First-principles data

DFT (PBE) run on hexagonal WMo₃Co₄ in P6̄m2, hexagonal, Pt dopant on a Co site (next to 6 Co, 3 Mo and 3 W), x_Pt = 6.25% (remark: doubtful) finished: electronic DOS in a window of about ±0.4 eV centered on the Fermi energy = 1.166 states/eV per atom, spin polarisation of the electronic states near the Fermi level = -0.75 %, net spin magnetisation per cell = 0.164 Bohr magnetons, maximum local spin moment = 0.701 Bohr magnetons
DFT (PBE) run on tetragonal Ta₄Zn₅ in I4/mmm, tetragonal, neutral vacant Ta site, supercell of 27 atoms finished: electronic DOS in a window of about ±0.4 eV centered on the Fermi energy = 0.529 states/eV per atom
AM05 run on TaNbC2 in Pmma finished: electronic DOS in a window of about ±0.4 eV centered on the Fermi energy = 0.411 states/eV per atom
DFT (PBE) run on HfTiC2 in R-3m, neutral N interstitial, 28-atom cell finished: electronic DOS in a window of about ±0.4 eV centered on the Fermi energy = 0.206 states/eV per atom
LAK run on KAu4In6 in P-6m2, Cd substituting for In (4-fold site), 8.33% Cd finished: electronic DOS in a window of about ±0.4 eV centered on the Fermi energy = 0.335 states/eV per atom
RPBE run on IrO2 in P42/mnm, neutral O vacancy, 24-atom cell finished: electronic DOS in a window of about ±0.4 eV centered on the Fermi energy = 0.477 states/eV per atom
DFT (PBEsol) run on trigonal Ge₃Sn in P3m1, trigonal, Ga dopant on a Ge site (next to 1 Ge and 3 Sn), 1/27 substitution finished: electronic DOS in a window of about ±0.4 eV centered on the Fermi energy = 0.135 states/eV per atom
DFT (PBEsol) run on trigonal Ga₃BP₃Sb in P3m1, trigonal, neutral P-on-Ga antisite defect (site 2 of 3), supercell of 32 atoms finished: electronic DOS in a window of about ±0.4 eV centered on the Fermi energy = 0.228 states/eV per atom
DFT (PBEsol) run on tetragonal Zr₂Fe in I4/mcm, tetragonal finished: electronic DOS in a window of about ±0.4 eV centered on the Fermi energy = 1.097 states/eV per atom
PBE+D3 run on rhombohedral InAlPSb in R3m, rhombohedral, Se dopant on a P site, 1/7 substitution finished: electronic DOS in a window of about ±0.4 eV centered on the Fermi energy = 0.152 states/eV per atom
DFT (PBEsol) run on hexagonal Nb₃TiN₄ in P6̄m2, hexagonal finished: electronic DOS in a window of about ±0.4 eV centered on the Fermi energy = 0.357 states/eV per atom
revTPSS run on tetragonal Pt₂Si in I4/mmm, tetragonal, Bi dopant on a Si site, 1/8 substitution finished: electronic DOS in a window of about ±0.4 eV centered on the Fermi energy = 0.249 states/eV per atom
r2SCAN meta-GGA run on monoclinic Ba₃SrCo₄O₁₂ in Pm, monoclinic, Fe dopant on a Co site (site 1 of 4), x_Fe = 12.5% finished: electronic DOS in a window of about ±0.4 eV centered on the Fermi energy = 0.320 states/eV per atom, spin polarisation of the electronic states near the Fermi level = -92.23 %, net spin magnetisation per cell = 9 Bohr magnetons, maximum local spin moment = 2.099 Bohr magnetons
DFT-LDA run on Ta2NbB2 in P4/mbm finished: electronic DOS in a window of about ±0.4 eV centered on the Fermi energy = 0.301 states/eV per atom
DFT (PBEsol) run on tetragonal BaPtSi₃ in I4mm, tetragonal, La dopant on a Ba site, 1/5 substitution finished: electronic DOS in a window of about ±0.4 eV centered on the Fermi energy = 0.315 states/eV per atom
DFT (PBE) run on monoclinic Co₃Cu in C2/m, monoclinic finished: electronic DOS in a window of about ±0.4 eV centered on the Fermi energy = 0.979 states/eV per atom, spin polarisation of the electronic states near the Fermi level = -61.69 %, maximum local spin moment = 1.606 Bohr magnetons